Calculated properties

We ran PBEsol on the (001) surface of CrNi4 (space group I4/m) (5.2 Å film) and found that its γ_surf is 2.85 J/m^2.

When a (010) slab of monoclinic Be2MgS3 (space group Cc, no. 9) (d_slab = 10.9 Å) is calculated with HLE17, the valence band maximum below the vacuum level is 7.60 eV.

When a Sb-for-Sn substitution in rhombohedral Ca4GeN8Sn3 (space group R-3m, no. 166) (1/6 substitution) is calculated with PBEsol, the substitution energy E_sub is 1.75 eV.

We ran HSE06 on a neutral S vacancy defect (next to 3 In and 1 Mg) in rhombohedral In3Mg2S8Ti (space group R-3m, no. 166) (relative to the pure elements, supercell of 28 atoms) (remark: doubtful: it includes the strain energy of another functional's geometry) and found that its E_form is 2.83 eV.

When Hf substituting for Sc (next to 2 As, 3 P and 1 Sb) in Sc6P3As2Sb (space group P-1) (1 in 18) is calculated with HSE06, the electronic density of states near the Fermi level (within about 0.4 eV) is 0.117 states/eV per atom.

When a Cd-for-Al substitution (6-fold site) in orthorhombic Al4Bi2O9 (space group Pbam, no. 55) (1/8 substitution) is calculated with HSE06, the computed gap between the highest occupied and lowest unoccupied levels is 0.000 eV.

When a neutral Pd-on-Au antisite defect in tetragonal Au2CuPd5 (space group I4/mmm, no. 139) (32-atom simulation cell) is calculated with HSE06, the electronic density of states near the Fermi level (within about 0.4 eV) is 0.636 states/eV per atom.

When a (0001) slab of hexagonal InPd3 (space group P63/mmc, no. 194) (d_slab = 15.9 Å) is calculated with rev-vdW-DF2 (remark: doubtful: it includes the strain energy of another functional's geometry), the γ_surf is 1.44 J/m^2.

We ran HSE06+D3(BJ) on HfTe (space group P4/nmm) and found that its computed band gap is 0.00 eV.

We ran LDA on a (11-20) slab of trigonal Al2AsGa2P3 (space group P3m1, no. 156) (d_slab = 3.9 Å) and found that its EA is 4.03 eV.

We ran HSEsol on the (010) surface of In2MnNiO6 (space group P21/c) (5.3 Å film) (remark: doubtful: the result may have an error that comes from the set-up or the analysis) and found that its highest spin moment of any atom is 2.700 μ_B.

We ran PBEsol on a Ga-for-Cd substitution in rhombohedral CdO4U (space group R-3m, no. 166) (1/4 substitution) and found that its M_tot per cell is 1 μ_B and its highest spin moment of any atom is 0.245 μ_B.

We ran HSE06 on monoclinic O2Y (space group C2/m, no. 12) and found that its ΔHf is -3.09 eV atom⁻¹.

When rhombohedral Cl6RbW (space group R-3m, no. 166) is calculated with PBEsol, the C33 is 29.45 GPa, the C44 is 5.77 GPa, the VRH Poisson's ratio is 0.312, the polycrystalline longitudinal sound velocity is 2.167 km/s, the transverse acoustic velocity vT in polycrystalline form is 1.133 km/s and the θD from elastic constants is 124.9 K.

When a (001) slab of cubic AsTi (space group P213, no. 198) (d_slab = 5.0 Å) is calculated with HSE06, the electronic density of states near the Fermi level (within about 0.4 eV) is 0.461 states/eV per atom.

When orthorhombic Ni7RuSi12 (space group C222, no. 21) is calculated with MACE-MPA-0 (machine-learned potential), the average volume per atom is 12.7 A^3/atom.

When Sc4Cu2ZnAl (space group R-3m) is calculated with N12, the electronic density of states near the Fermi level (within about 0.4 eV) is 0.896 states/eV per atom.

When a neutral Rh vacancy in ScRhZn4 (space group F-43m) (24-atom cell, from the pure elements) is calculated with MACE-MPA-0 (machine-learned potential), the E_form is 3.10 eV.

When a (101) slab of tetragonal AgSr4 (space group I4/m, no. 87) (d_slab = 11.2 Å) is calculated with HSE12s, the E_vac − EF is 2.47 eV.

We ran HSEsol on the (110) surface of LiAuS2 (space group C2/m) (12.6 Å film) and found that its computed Eg^dir is 1.491 eV.

We ran HSE06 on a Pd-for-Ru substitution in tetragonal La2Ni3RuSi4 (space group P-4m2, no. 115) (1/4 substitution) and found that its electronic density of states near the Fermi level (within about 0.4 eV) is 0.379 states/eV per atom.

We ran BEEF-vdW on a Pb-for-Al substitution (next to 6 Al, 2 Pt and 6 Rh) in monoclinic Al6PtRh5 (space group C2/m, no. 12) (1/18 substitution) and found that its electronic density of states near the Fermi level (within about 0.4 eV) is 0.325 states/eV per atom.

When a (001) slab of orthorhombic LiO2 (space group Pbca, no. 61) (d_slab = 11.0 Å) is calculated with r2SCAN, the valence band maximum below the vacuum level is 5.22 eV.

We ran PBEsol+DMFT on CoPt3Cu4 (space group P-1) and found that its largest long-lived d-shell local moment in the paramagnetic state is 1.543 μ_B, its largest instantaneous d-shell moment m_inst is 1.843 μ_B and its quasiparticle mass enhancement 1/Z is 3.494.

We ran PBEsol+DMFT on a neutral Mn vacancy defect in orthorhombic CuMnSe4Sn (space group Imma, no. 74) (28-atom simulation cell) and found that its largest long-lived d-shell local moment in the paramagnetic state is 3.997 μ_B and its largest instantaneous d-shell moment m_inst is 4.110 μ_B.

When La2NiTiO6 (space group P21/c) is calculated with r2SCAN (remark: doubtful), the effective mass of electrons is 1.28 m0.

When monoclinic Al3Co3Li3Nb2V (space group Cc, no. 9) is calculated with PET-OMat-S (machine-learned potential), the average volume per atom is 13.2 A^3/atom.

When a (010) slab of orthorhombic Al3As3Ga2Sb2 (space group Imm2, no. 44) (d_slab = 8.3 Å) is calculated with r2SCAN, the γ_surf is 0.67 J/m^2.

When a neutral Mo-on-Nb antisite defect in tetragonal CuMoNb2 (space group P4/mmm, no. 123) (32-atom simulation cell) is calculated with PBEsol, the electronic density of states near the Fermi level (within about 0.4 eV) is 0.743 states/eV per atom.

When tetragonal La3N3Ni2P2 (space group I4/mmm, no. 139) is calculated with PET-OMat-S (machine-learned potential), the average volume per atom is 15.6 A^3/atom.

We ran BEEF-vdW on a neutral La vacancy defect in orthorhombic Co2LaZn5 (space group Immm, no. 71) (32-atom simulation cell) and found that its electronic density of states near the Fermi level (within about 0.4 eV) is 0.674 states/eV per atom.

When orthorhombic Cd3Se2Te (space group Imm2, no. 44) is calculated with r2SCAN, the average volume per atom is 30.9 A^3/atom.